Calculated properties

gas-phase ion-pair formation e⁻ + Ru(dmae)2 → Ru(dmae)⁺ + dmae⁻ + e⁻, dmae: 2-dimethylaminoethoxo
functional: r2SCAN-D4//ωB97X-D3(BJ)
remark: not checked against measurements; a ground state's spin is unsure
thermochemical threshold energy at 0 K: 9.00 eV

gas-phase electron-impact dissociative ionization SnOI + e⁻ → O⁺ + SnI + 2e⁻
functional: B2GP-PLYP-D3(BJ)//ωB97X-D3(BJ)
remark: not checked against measurements
thermochemical threshold energy at 0 K: 16.89 eV

electron-impact ion-pair formation from gas-phase InF2(OH) yielding InF2⁺ and OH⁻
functional: PBE0-D3(BJ)//ωB97X-D3(BJ)
remark: not checked against measurements
thermochemical threshold energy at 0 K: 10.70 eV

the gas-phase dissociative electron attachment e⁻ + SbH2(tBu) → SbH2⁻ + tBu
functional: PBE0-D3(BJ)//ωB97X-D3(BJ)
remark: not checked against measurements
thermochemical threshold energy at 0 K: 0.64 eV

gas-phase dissociative ionization e⁻ + AsHPh → AsPh + H⁺ + 2 e⁻
functional: B2GP-PLYP-D3(BJ)//ωB97X-D3(BJ)
remark: not checked against measurements
thermochemical threshold energy at 0 K: 16.39 eV

gas-phase OH⁺ formation via e⁻ + NH2OH → NH2 + OH⁺ + 2e⁻, parent molecule: hydroxylamine
functional: ωB97M-V//ωB97X-D3(BJ)
thermochemical threshold energy at 0 K: 15.65 eV

gas-phase dissociative ionization e⁻ + Cu(acac)(NCMe) → Cu(NCMe)⁺ + acac + 2 e⁻, NCMe: acetonitrile, acac: acetylacetonato
functional: PBE0-D3(BJ)//ωB97X-D3(BJ)
remark: not checked against measurements
thermochemical threshold energy at 0 K: 9.66 eV

the gas-phase dissociative electron attachment e⁻ + MoCp2Br2 → MoCp2Br + Br⁻
functional: r2SCAN-D4//ωB97X-D3(BJ)
remark: not checked against measurements
thermochemical threshold energy at 0 K: -0.90 eV